Within PBEsol, cubic TbPtSb (F-43m, cubic) is found to have a near-Fermi-level density of states (DOS, window half-width ≈ 0.2 eV) of 2.683 states/eV per atom, an average Fermi velocity of 0.335 10⁵ m/s, a spin polarization ratio near the Fermi energy of -98.34 % and a maximum site-projected spin moment of 5.918 μB.

Within optB88-vdW, a (010)-oriented film of HfAuN (roughly 10 angstroms thick, using the ordered phase's crystallographic axes) is found to have a near-Fermi-level density of states (DOS, window half-width ≈ 0.2 eV) of 0.313 states/eV per atom.

A (100) slab of tetragonal EuGa₂Al₂ (I4/mmm, tetragonal) (d_slab = 8.4 Å) was studied in r2SCAN (remark: doubtful), where its near-Fermi-level density of states (DOS, window half-width ≈ 0.2 eV) equals 0.456 states/eV per atom.

Within r²SCAN+D3(BJ)-ATM, MgY2Sc (P4mm) is found to have a near-Fermi-level density of states (DOS, window half-width ≈ 0.2 eV) of 1.349 states/eV per atom and an average Fermi velocity of 2.064 10⁵ m/s.

A (100)-oriented film of SrMg₂Ag₄ (roughly 11 angstroms thick, using the ordered phase's crystallographic axes) was studied in PBEsol (remark: doubtful), where its near-Fermi-level density of states (DOS, window half-width ≈ 0.2 eV) equals 0.446 states/eV per atom.

Within mBEEF, a (10-11) slab of rhombohedral Ir₄Rh (R-3m, rhombohedral) (d_slab = 7.0 Å) is found to have a near-Fermi-level density of states (DOS, window half-width ≈ 0.2 eV) of 1.285 states/eV per atom.

Within WC, a (100) slab of tetragonal RuRh₈ (I4/mmm, tetragonal) (d_slab = 16.0 Å) is found to have a near-Fermi-level density of states (DOS, window half-width ≈ 0.2 eV) of 1.326 states/eV per atom.

Within GAM, a (100) slab of tetragonal CaPd₄In₂ (I4/mcm, tetragonal) (d_slab = 7.9 Å) (remark: doubtful) is found to have a near-Fermi-level density of states (DOS, window half-width ≈ 0.2 eV) of 0.439 states/eV per atom.

tetragonal MnPd₄Cu₄ (I4/mmm, tetragonal) was studied in PBEsol, where its near-Fermi-level density of states (DOS, window half-width ≈ 0.2 eV) equals 0.418 states/eV per atom, its spin polarization ratio near the Fermi energy equals -3.06 %, its Voigt–Reuss–Hill shear modulus equals 65.05 GPa, its polycrystalline Young's modulus (Hill) equals 173.9 GPa, its second-order elastic constant C11 equals 287.9 GPa and its second-order elastic constant C12 equals 95.18 GPa.

The (10-10) surface of Sc3Ga4Ge2 (P-62m) (17.8 Å film) was studied in r²SCAN+SOC, where its near-Fermi-level density of states (DOS, window half-width ≈ 0.2 eV) equals 0.500 states/eV per atom.

Within r²SCAN+rVV10, a (001) slab of tetragonal PdNi₄Cu₄ (I4/mmm, tetragonal) (d_slab = 3.5 Å) (remark: doubtful) is found to have a near-Fermi-level density of states (DOS, window half-width ≈ 0.2 eV) of 0.553 states/eV per atom and a spin polarization ratio near the Fermi energy of -33.72 %.

orthorhombic Ti₃In (Pmmn, orthorhombic) was studied in r2SCAN, where its near-Fermi-level density of states (DOS, window half-width ≈ 0.2 eV) equals 0.800 states/eV per atom.